First-principles data

When tetragonal TaSiP (space group P4/nmm) is calculated with RPA@r²SCAN, the formation energy is -0.64 eV per atom. We ran WC on rhombohedral YAgO₃ (space group R3̄c) and found that its formation energy is -1.69 eV per atom. When orthorhombic VMoNi₁₄ (space group Imm2) is calculated with PBEsol, the formation energy is -0.06 eV per atom. When cubic CaSiCl₆ (space group Fm3̄m) is calculated with HSE06, the formation energy is -1.48 eV per atom. When rhombohedral Zr₂AuGa₃ (space group R3̄m) is calculated with SOGGA11, the formation energy is -0.54 eV per atom. We ran HSE06 on Mg2YTaO6 (space group R3) and found that its formation energy is -3.15 eV per atom. We ran SevenNet-l3i5 (machine-learned potential) on Cd2STe (space group R3m) (R3m order with 12% unlike pairs) and found that its formation energy is -0.52 eV per atom. We ran PBEsol on rhombohedral ordered Mg₀.₈Zn₀.₂Se (space group R3̄m) and found that its formation energy is -1.08 eV per atom. We ran r2SCAN on tetragonal ReNi₅Al (space group P4/mmm) and found that its formation energy is 0.03 eV per atom. We ran r2SCAN on tetragonal ordered Cd₀.₂Zn₀.₈O (space group I4/mmm) and found that its formation energy is -1.44 eV per atom. We ran PBEsol on orthorhombic NbRuIrCu (space group Pmmm) and found that its formation energy is -0.22 eV per atom. We ran PBEsol on orthorhombic Ta₆WMo₅ (space group Immm) and found that its formation energy is -0.17 eV per atom. When rhombohedral Sr₃Bi₂Se₆ (space group R3̄m) is calculated with r²SCAN+rVV10 (remark: doubtful: it includes the strain energy of another functional's geometry), the formation energy is -1.47 eV per atom. We ran optPBE-vdW on La6BiSbSe6 (space group Cm) (remark: doubtful: it includes the strain energy of another functional's geometry) and found that its formation energy is -1.74 eV per atom. When rhombohedral SbInSeTe₂ (space group R3m) is calculated with r²SCAN+D3(BJ), the formation energy is -0.33 eV per atom. We ran r2SCAN on rhombohedral ordered Hg₀.₂₅Cd₀.₇₅S₀.₅Se₀.₅ (space group R3m) and found that its formation energy is -0.63 eV per atom. We ran PBEsol on orthorhombic TaAlF₅ (space group Immm) (remark: doubtful: a missing or small moment may come from starting with too little spin, or none) and found that its formation energy is -2.37 eV per atom. We ran MS-PBEl on cubic ZrPdCuIn (space group F4̄3m) and found that its formation energy is -0.56 eV per atom. When Ta2WMo5 (space group I4/mmm) is calculated with MS-PBEl, the formation energy is -0.13 eV per atom. When La2CoIr3B4C2 (space group P42/nnm) is calculated with MACE-MPA-0 (machine-learned potential), the formation energy is -0.55 eV per atom. When tetragonal YIr₂P₂ (space group P4/nmm) is calculated with PBEsol, the formation energy is -1.06 eV per atom. We ran MS-B86bl on tetragonal ordered Zn₀.₅Cd₀.₅Te₀.₅Se₀.₅ (space group P4/mmm) (remark: doubtful: it includes the strain energy of another functional's geometry) and found that its formation energy is -0.23 eV per atom. We ran optPBE-vdW on monoclinic AuSb (space group P2₁/m) and found that its formation energy is -0.02 eV per atom. When Zr2PtNi3Si4 (space group P-4m2) is calculated with PBEsol, the formation energy is -0.92 eV per atom.